Task: estimate the HSE06 result for Ag substituting for Ir in CaIrPtSi2 [Cmme] (1 in 6) (remark: doubtful).
Answer: substitution energy 2.5 eV

Q: What does PET-MAD-S 1.6 (machine-learned potential) give for Nb(Ta) (site 1 of 2) in TaIr3 [R-3m, #166] (1 in 12)?
A: The substitution energy is 0.3 eV.

Q: What does PET-OMAD-S+D3(BJ) (machine-learned potential) give for Pb(Ge) in ordered Sn0.5Ge0.125Si0.375 [Amm2, #38] (1 in 4)?
A: The substitution energy is 0.8 eV.

Task: estimate the HSE06 result for As(N) (next to 4 In and 2 Sc) in YSc2In3N6 [Pmmm, #47] (1 in 24).
Answer: substitution energy 2.7 eV

Task: estimate the SevenNet-l3i5 (machine-learned potential) result for Au(Nb) in Nb2C [P-3m1, #164] (1 in 18).
Answer: substitution energy 2.0 eV

Q: What does HSE06+D3(BJ) give for Lu(Hf) in HfZr2S4Se2 [P3m1, #156] (1 in 4) (remark: doubtful: it includes the strain energy of another functional's geometry)?
A: The substitution energy is 0.5 eV.

Task: estimate the r²SCAN result for Mn(Cr) in WCr4Al [F-43m, #216] (1 in 16).
Answer: substitution energy 0.0 eV

Q: What does PET-OMat-S (machine-learned potential) give for Li(Cu) (4-fold site) in paramelaconite (Cu4O3) (1 in 16)?
A: The substitution energy is -2.3 eV.

Task: estimate the GGA-PBEsol result for a vanadium atom occupying a Nb lattice site in NbMoRuC [P-6m2, #187] (1 in 8).
Answer: substitution energy -0.2 eV

Q: What does SCAN+rVV10 give for Al(Sn) in YScPd4Sn2 [R-3m, #166] (1 in 8) (remark: doubtful: it includes the strain energy of another functional's geometry)?
A: The substitution energy is -0.5 eV.

Q: What does r2SCAN+SOC give for Zr(Hf) in HfCuSn [P63mc, #186] (1 in 12) (remark: doubtful: it includes the strain energy of another functional's geometry)?
A: The substitution energy is -0.4 eV.

Q: What does GGA-PBEsol give for Br(P) in chalcopyrite ZnSiP2 (1 in 16)?
A: The substitution energy is 1.8 eV.

Q: What does PET-OMat-S+D3(BJ) (machine-learned potential) give for Sc(Sr) in cubic perovskite CsSrF3 (1 in 8)?
A: The substitution energy is 0.0 eV.

Q: What does GGA-PBEsol give for Hf(Sc) in MgCu2-type ScAl2 (1 in 8)?
A: The substitution energy is 0.1 eV.

Task: estimate the r2SCAN+D3(BJ) result for Si substituting for C (site 4 of 7) in Hf4Zr3C7 [Cm] (1 in 21) (remark: doubtful: it includes the strain energy of another functional's geometry).
Answer: substitution energy 2.9 eV

Q: What does LDA give for As substituting for S in InHS [P-1] (1 in 8) (remark: doubtful: it includes the strain energy of another functional's geometry)?
A: The substitution energy is 2.1 eV.

Q: What does OFR2 give for Te(I) in SbSI [C2/m, #12] (1 in 12) (remark: doubtful: it includes the strain energy of another functional's geometry)?
A: The substitution energy is 1.6 eV.

Task: estimate the AM05 result for Pt substituting for Pd (8-fold site) in MgY2Pd3Al4 [P-4m2] (1 in 12) (remark: doubtful: it includes the strain energy of another functional's geometry).
Answer: substitution energy -0.6 eV

Task: estimate the MACE-MPA-0 (machine-learned potential) result for Mo(Al) in 211 MAX phase V2AlC (1 in 8).
Answer: substitution energy 1.1 eV

Task: estimate the GGA-PBEsol result for Hf(Y) in YNiIn [P31m, #157] (1 in 9).
Answer: substitution energy 0.4 eV

Q: What does PET-MAD-S 1.6 (machine-learned potential) give for Cu(Mo) in Mo2C [P-31m, #162] (1 in 18)?
A: The substitution energy is 1.7 eV.

Q: What does HSE06 give for F(O) (next to 2 Ir) in Y2Ir2O7 [Fd-3m, #227] (1 in 28) (remark: doubtful: it includes the strain energy of another functional's geometry)?
A: The substitution energy is -1.2 eV.

Task: estimate the PET-OMat-S (machine-learned potential) result for W(Mo) in Hf2MoPd [P4/mmm, #123] (1 in 8).
Answer: substitution energy 0.4 eV

Task: estimate the GGA-PBEsol result for P(Si) (site 2 of 3) in ordered Ge0.8125Si0.1875 [Cm, #8] (1 in 12) (remark: doubtful).
Answer: substitution energy 0.4 eV

Q: What does vdW-DF-cx give for Fe(Ni) (site 2 of 2) in Ni3V2O8 [Cmce, #64] (1 in 6) (remark: doubtful: it includes the strain energy of another functional's geometry)?
A: The substitution energy is -0.7 eV.

Task: estimate the r²SCAN result for Si(Ge) (site 1 of 3) in La2Cu4Ge3As [P4mm, #99] (1 in 9).
Answer: substitution energy -0.1 eV

Task: estimate the GGA-PBEsol result for N(O) in SrZnO2 [R-3m, #166] (1 in 14).
Answer: substitution energy 5.1 eV

Q: What does r²SCAN give for Hg(In) (10-fold site) in Zn2In3 [P63/mmc, #194] (1 in 18) (remark: doubtful)?
A: The substitution energy is 0.2 eV.

Q: What does r²SCAN give for a vanadium atom occupying a Mg lattice site (4-fold site) in Mg3Nb6O11 [P-3m1, #164] (1 in 6)?
A: The substitution energy is 2.1 eV.

Q: What does PET-OMAD-S (machine-learned potential) give for Cd(Al) (12-fold site) in ZrCu4Al8 [C2/m, #12] (1 in 16)?
A: The substitution energy is 0.4 eV.

Q: What does HSE06 give for N substituting for C in V3Al2C [P4132] (1 in 4)?
A: The substitution energy is -1.2 eV.

Task: estimate the AM05 result for Mn(Nb) in rhombohedral KNbO3 (1 in 7) (remark: doubtful: it includes the strain energy of another functional's geometry).
Answer: substitution energy 6.1 eV